Crystal	Method	Remark	Silicon interstitial or interstitialcy migration barrier in the [4-510] direction [eV]
Si diffusion along the Σ7 (21-30)[0001] symmetric tilt grain boundary in hcp Ru	r2SCAN	this method missed its lab check; may depend on the cell's width	3.48